Simulation summary

r2SCAN run on SrTiV2O8 (space group C2/m, No. 12) finished: B/G ratio = 1.72, v_l = 5.60 km s⁻¹, transverse sound velocity = 3.21 km s⁻¹, Debye-averaged speed of sound = 3.56 km s⁻¹, θ_D = 436 K, amorphous limit of the lattice thermal conductivity = 1.1 W/(m·K)
r2SCAN+rVV10 run on RbIn3S5 (space group P2/m, No. 10) finished: B/G ratio = 2.18, v_l = 3.97 km s⁻¹, transverse sound velocity = 2.12 km s⁻¹, Debye-averaged speed of sound = 2.37 km s⁻¹, θ_D = 243 K, amorphous limit of the lattice thermal conductivity = 0.54 W/(m·K)
r2SCAN run on BaIn2Ga2 (space group I4/mmm, No. 139) (remark: metallic, and in good metals electrons carry most of the heat) finished: B/G ratio = 2.38, v_l = 3.31 km s⁻¹, transverse sound velocity = 1.72 km s⁻¹, Debye-averaged speed of sound = 1.92 km s⁻¹, θ_D = 192 K, amorphous limit of the lattice thermal conductivity = 0.42 W/(m·K)
r2SCAN run on Sc5Ir6Zn (space group Immm, No. 71) (remark: metallic, and in good metals electrons carry most of the heat) finished: B/G ratio = 2.22, v_l = 4.86 km s⁻¹, transverse sound velocity = 2.57 km s⁻¹, Debye-averaged speed of sound = 2.88 km s⁻¹, θ_D = 340 K, amorphous limit of the lattice thermal conductivity = 0.88 W/(m·K)
r2SCAN+rVV10 run on PSeS3 (space group P2_1/c, No. 14) finished: B/G ratio = 2.56, v_l = 2.88 km s⁻¹, transverse sound velocity = 1.46 km s⁻¹, Debye-averaged speed of sound = 1.64 km s⁻¹, θ_D = 165 K, amorphous limit of the lattice thermal conductivity = 0.37 W/(m·K)
r2SCAN+rVV10 run on α-Li2Te2O5 finished: B/G ratio = 1.26, v_l = 3.81 km s⁻¹, transverse sound velocity = 2.36 km s⁻¹, Debye-averaged speed of sound = 2.61 km s⁻¹, θ_D = 326 K, amorphous limit of the lattice thermal conductivity = 0.84 W/(m·K)
r2SCAN run on Hf2CuSb3 (space group P-4m2, No. 115) (remark: metallic, and in good metals electrons carry most of the heat) finished: B/G ratio = 2.02, v_l = 4.10 km s⁻¹, transverse sound velocity = 2.24 km s⁻¹, Debye-averaged speed of sound = 2.50 km s⁻¹, θ_D = 267 K, amorphous limit of the lattice thermal conductivity = 0.61 W/(m·K)
r2SCAN+rVV10 run on Sr2P3 (space group P2_1/c, No. 14) finished: B/G ratio = 1.62, v_l = 4.86 km s⁻¹, transverse sound velocity = 2.83 km s⁻¹, Debye-averaged speed of sound = 3.14 km s⁻¹, θ_D = 322 K, amorphous limit of the lattice thermal conductivity = 0.69 W/(m·K)
r2SCAN run on SrInSn2 (space group P4/mmm, No. 123) (remark: metallic, and in good metals electrons carry most of the heat) finished: B/G ratio = 2.00, v_l = 3.29 km s⁻¹, transverse sound velocity = 1.80 km s⁻¹, Debye-averaged speed of sound = 2.01 km s⁻¹, θ_D = 194 K, amorphous limit of the lattice thermal conductivity = 0.40 W/(m·K)
r2SCAN run on Y3Pt12Sn (space group P4/mmm, No. 123) (remark: metallic, and in good metals electrons carry most of the heat) finished: B/G ratio = 2.71, v_l = 4.16 km s⁻¹, transverse sound velocity = 2.07 km s⁻¹, Debye-averaged speed of sound = 2.32 km s⁻¹, θ_D = 269 K, amorphous limit of the lattice thermal conductivity = 0.70 W/(m·K)
r2SCAN run on La3AlTiS7 (space group P63) finished: B/G ratio = 1.96, v_l = 4.83 km s⁻¹, transverse sound velocity = 2.66 km s⁻¹, Debye-averaged speed of sound = 2.96 km s⁻¹, θ_D = 309 K, amorphous limit of the lattice thermal conductivity = 0.69 W/(m·K)
r2SCAN run on Sc2CoNi3Si4 (space group P-4m2, No. 115) (remark: metallic, and in good metals electrons carry most of the heat) finished: B/G ratio = 2.21, v_l = 6.89 km s⁻¹, transverse sound velocity = 3.66 km s⁻¹, Debye-averaged speed of sound = 4.09 km s⁻¹, θ_D = 511 K, amorphous limit of the lattice thermal conductivity = 1.4 W/(m·K)
r2SCAN+rVV10 run on Bi2SnS4 (space group C2/m, No. 12) finished: B/G ratio = 2.29, v_l = 3.44 km s⁻¹, transverse sound velocity = 1.80 km s⁻¹, Debye-averaged speed of sound = 2.02 km s⁻¹, θ_D = 200 K, amorphous limit of the lattice thermal conductivity = 0.43 W/(m·K)
r2SCAN run on CrPd6Te2 (space group I4mm, No. 107) (remark: metallic, and in good metals electrons carry most of the heat) finished: B/G ratio = 3.30, v_l = 3.99 km s⁻¹, transverse sound velocity = 1.85 km s⁻¹, Debye-averaged speed of sound = 2.09 km s⁻¹, θ_D = 236 K, amorphous limit of the lattice thermal conductivity = 0.62 W/(m·K)
r2SCAN run on Nb4AgSnC2 (space group P-6m2, No. 187) (remark: metallic, and in good metals electrons carry most of the heat) finished: B/G ratio = 2.49, v_l = 5.56 km s⁻¹, transverse sound velocity = 2.84 km s⁻¹, Debye-averaged speed of sound = 3.19 km s⁻¹, θ_D = 380 K, amorphous limit of the lattice thermal conductivity = 1.0 W/(m·K)
r2SCAN+rVV10 run on RbMg3CdSb3 (space group Pmm2, No. 25) finished: B/G ratio = 1.89, v_l = 3.21 km s⁻¹, transverse sound velocity = 1.79 km s⁻¹, Debye-averaged speed of sound = 1.99 km s⁻¹, θ_D = 189 K, amorphous limit of the lattice thermal conductivity = 0.38 W/(m·K)
r2SCAN run on HfTiSi2O8 (space group I-4m2, No. 119) finished: B/G ratio = 2.08, v_l = 8.37 km s⁻¹, transverse sound velocity = 4.53 km s⁻¹, Debye-averaged speed of sound = 5.05 km s⁻¹, θ_D = 692 K, amorphous limit of the lattice thermal conductivity = 2.1 W/(m·K)
r2SCAN run on HfMn2Ga4 (space group I4/mmm, No. 139) (remark: metallic, and in good metals electrons carry most of the heat) finished: B/G ratio = 1.52, v_l = 4.61 km s⁻¹, transverse sound velocity = 2.73 km s⁻¹, Debye-averaged speed of sound = 3.02 km s⁻¹, θ_D = 362 K, amorphous limit of the lattice thermal conductivity = 0.91 W/(m·K)
r2SCAN run on Cu2CdSnSe2S2 (space group C2, No. 5) finished: B/G ratio = 2.77, v_l = 4.29 km s⁻¹, transverse sound velocity = 2.12 km s⁻¹, Debye-averaged speed of sound = 2.38 km s⁻¹, θ_D = 250 K, amorphous limit of the lattice thermal conductivity = 0.59 W/(m·K)
r2SCAN+rVV10 run on Mn2CrSe6 (space group C2/m) (remark: metallic, and in good metals electrons carry most of the heat) finished: B/G ratio = 2.65, v_l = 3.22 km s⁻¹, transverse sound velocity = 1.62 km s⁻¹, Debye-averaged speed of sound = 1.81 km s⁻¹, θ_D = 195 K, amorphous limit of the lattice thermal conductivity = 0.47 W/(m·K)
r2SCAN run on CoPdGe2 (space group Pmc2_1, No. 26) (remark: metallic, and in good metals electrons carry most of the heat) finished: B/G ratio = 1.82, v_l = 5.20 km s⁻¹, transverse sound velocity = 2.93 km s⁻¹, Debye-averaged speed of sound = 3.25 km s⁻¹, θ_D = 397 K, amorphous limit of the lattice thermal conductivity = 1.0 W/(m·K)
r2SCAN run on La2AgAu3Al4 (space group P-4m2) (remark: metallic, and in good metals electrons carry most of the heat) finished: B/G ratio = 2.40, v_l = 4.23 km s⁻¹, transverse sound velocity = 2.19 km s⁻¹, Debye-averaged speed of sound = 2.45 km s⁻¹, θ_D = 265 K, amorphous limit of the lattice thermal conductivity = 0.63 W/(m·K)
r2SCAN run on C14 TiMn2 (remark: metallic, and in good metals electrons carry most of the heat) finished: B/G ratio = 0.94, v_l = 5.86 km s⁻¹, transverse sound velocity = 3.89 km s⁻¹, Debye-averaged speed of sound = 4.25 km s⁻¹, θ_D = 523 K, amorphous limit of the lattice thermal conductivity = 1.3 W/(m·K)
r2SCAN run on Ti3Nb2B6 (space group Cmmm) (remark: metallic, and in good metals electrons carry most of the heat) finished: B/G ratio = 1.17, v_l = 9.60 km s⁻¹, transverse sound velocity = 6.07 km s⁻¹, Debye-averaged speed of sound = 6.68 km s⁻¹, θ_D = 913 K, amorphous limit of the lattice thermal conductivity = 2.6 W/(m·K)